DFT results

## [CeO(C2H5NO2)(H2O)5]2+ in water, pentagonal bipyramidal, singlet, ligand bound by 1 carboxyl O, protonated at amine N; ligand, in any protonation state: glycinate
ωB97M-V/SMD//B3LYP-D4 with 12 explicit outer waters results
remark: a species may have a lower form
total intrinsic atomic orbital (IAO) charge on the outer waters: 0.47 e

## Ga3AlP4 (space group P-43m), beryllium at the aluminum position, ordered alloy
r2SCAN with HSE06 band edges results
remark: this method missed its lab check
q_max (stable charge states): 0.00 e
lowest stable defect charge state: -1 e

## amorphous-phase TiSi2O6, reaction Si-O + H2O → Si-OH + H-O of one molecule with one Si-O bond, at one 1.61 Å bond of the attacked SiO4 unit, selected for low transition-state energy, the leaving O bound to 1 Si and 2 Ti at 111° and 138° from the bond
transition-state theory on r2SCAN+rVV10 results
remark: not checked against measurements; a learned potential made the glass; other bonds change too; includes the molecule's move from another atom, where it may react more easily; the attacked bond doesn't fully break; no tunnelling or back reaction
common logarithm of the preexponential factor A in s⁻¹ (T = 25 °C, zero-point contribution included): 13.4
common logarithm of the preexponential factor A in s⁻¹ (T = 400 °C, zero-point contribution included): 13.2
common logarithm of the preexponential factor A in s⁻¹ (T = 900 °C, zero-point contribution included): 13.2

## interstitial H near the SiO2/Ge(001) interface, d = 0.4 Å from interface 2 into a-SiO2, bonding: 1 O (q = +1), 1 O (q = -1)
HSE results
remark: one site in one model; includes a wider rearrangement of the stack; its rebonding leaves an atom further out short of a bond; the H stays a proton, with its electrons on the stack's own atoms; its depth differs with its charge; this method missed its lab check
effective correlation energy U_eff at charge state 0: -0.87 eV

## ferroelectric orthorhombic HfO2, tungsten at the hafnium position, charge -1, spin 3/2, about C1 symmetry, nucleus: Hf with 7 O at 2.05 to 2.27 Å, 3.4 Å from the atom with the most spin
PBEsol on HSE06 geometries results
remark: hardly checked against measurements for such a metal; the electron may be partly the host's own; the isotropic part lacks core polarization
¹⁷⁷Hf isotropic hyperfine parameter a_iso: 8.59 MHz
dipolar ¹⁷⁷Hf hyperfine coupling constant T (A∥ = a_iso + 2T): 0.23 MHz

## reaction Co(cyclo[C(CHCH3)CHCHCHCH])(EtCp)* → Co(EtCp)* + cyclo[C(CHCH3)CHCHCHCH]* on Co/Si-terminated CoSi2(110)
r2SCAN+rVV10//rev-vdW-DF2 results
remark: this method puts whole depositions too far uphill
reaction energy for separately adsorbed reactants and products: -2.10 eV

## bare Pt(111), O atom (in OH; bonded to H, and to 2 Pt of the surface; donating an H bond to O) of reacted H2O2 (split into 2 × OH (on Pt)), coverage 0.94 per nm²
r2SCAN on r2SCAN+rVV10 geometries results
remark: other products may be lower
net Bader charge of the oxygen atom in the ground state: -0.97 e
O Bader charge (core-hole state, incl. hole charge): -0.73 e
adsorbate Bader electron gain in the core-hole state (overstates charge transfer): 0.72

## Mg_Ti at the 180° domain wall parallel to (100) in the tetragonal phase of BaTiO3, coherently strained on SrTiO3, defect in the -2 charge state at (0.5, 0.5, 0.5) of the non-polar reference cell, areal defect density on the wall 1/65 Å⁻², flat-wall migration
LDA on r2SCAN+rVV10 geometries results
remark: not checked against measurements; may not be converged with the cell's length
domain-wall motion barrier without the defect, for the same wall area: 0.378 eV